compound; method; remark; formation energy (against CH4(g), NH3(g) and H2(g)) [eV]
CH2NC(CH3)NC/Ru(0001); RPBE//rev-vdW-DF2; the same calculation in rev-vdW-DF2 missed its lab check; 5.92